Calculated properties

HSE06 on r²SCAN geometries predicts that a Zn atom (bonded to 4 O at 1.88 to 2.06 Å) in melt-quenched amorphous InGaZnO4 (quench rate 3 K/ps) (pristine structure from quench run 7) (remark: such values missed their lab check; a learned potential made the glass) has a ⁶⁷Zn C_Q of 25.2 MHz.
ωB97M-V//r²SCAN+rVV10 gives tetrakis(dimethylamido)zirconium adsorbed on a full inhibitor layer of bis(dimethylamino)dimethylsilane (bound by SiMe2(NMe2)2 + H* → SiC4H12N* + C2H7N; 2.1 per nm²), less one molecule per cell, on amorphous SiO2 with 4.1 OH per nm² (1.45 nm² cell) (remark: not checked against measurements; one patch of a glass that a learned potential made; the reference layer relaxed to a lower form; the slab has a lower form) an energy change on adsorption of the intact molecule (negative if bound) of -0.90 eV.
r²SCAN+rVV10 gives an inhibitor layer of CF3COOH (bound by CF3COOH → C2O2F3* + ½ H2) on bare (0001) face of ruthenium (1.57 nm² supercell, coverage of 0.6 molecules/nm²) a fractional coverage based on van der Waals radii of 0.12, a largest gap diameter of 10.9 Å and a mean z_top of the molecules above the surface of 4.7 Å.
DFT-r2SCAN predicts that a free-standing 0.78 nm thick (001) film of MoSi2 (I4/mmm) (6 atomic layers, both faces Si-terminated and cut 1.29 Å above the next Mo layer, with 9.7 N atoms/nm² adsorbed in an ordered layer on the top face) (remark: this method missed its lab check on elements' work functions) has a mean work function φ (upper and lower surfaces) of 4.59 eV.
r²SCAN+rVV10 predicts that an N atom (in C4H12HfN2; bonded to 2 C and Hf) of the adsorbed product of the step O-H* + O-Hf(NMe2)3* → (O)2Hf(NMe2)2* + HNMe2 (earlier: Hf(NMe2)4 binds at O-H and loses NMe2 as HNMe2) on hydroxylated monoclinic HfO2(-111) surface (2.3 terminal OH/nm², 2.3 bridging OH/nm²) (θ = 0.76 nm⁻²) (remark: the product may have lower forms) has a d(N–C) of 1.45 Å, a d(N–Hf) of 2.02 Å and a height relative to the topmost heavy atom of the surface before adsorption of 2.0 Å.
scalar-relativistic r²SCAN gives an isolated Ti⁰–Hg⁰ atom pair (lowest-energy electronic state found) a highest occupied molecular orbital (HOMO) energy at r = 2.2 Å of -3.63 eV, a highest occupied molecular orbital (HOMO) energy at r = 2.4 Å of -3.50 eV and a highest occupied molecular orbital (HOMO) energy at r = 2.6 Å of -3.38 eV.
harmonic transition-state theory on optB88-vdW//rev-vdW-DF2 gives the reaction Rh(acac)3* + O* → Rh(acac)2* + CH3C(O)2CHC(CH3)O* on Rh(111) precovered with 5.1 O per nm² (1.57 nm² cell, acac: acetylacetonate) (remark: the same calculation in rev-vdW-DF2 missed its lab check on clean surfaces' barriers; the barrier may be too low, as DFT didn't follow the whole path; DFT didn't follow the whole path; may be too fast, as any rise to the separated fragments isn't counted) a log₁₀(k_1/s⁻¹), forward step, per site with θ = 1 for each adsorbed reactant, T = 200 °C of -3.4, a log₁₀(k_1/s⁻¹), forward step, per site with θ = 1 for each adsorbed reactant, T = 300 °C of -0.3 and a log₁₀(k_1/s⁻¹), forward step, per site with θ = 1 for each adsorbed reactant, T = 400 °C of 1.8.
PBE0-D3(BJ)//ωB97X-D3(BJ) gives the gas-phase dissociative ionization e⁻ + MnH(CO)3 → MnH(CO)2⁺ + CO + 2 e⁻ (remark: not checked against measurements; a ground state's spin is unsure) a thermochemical reaction threshold ΔE(0 K) of 7.97 eV.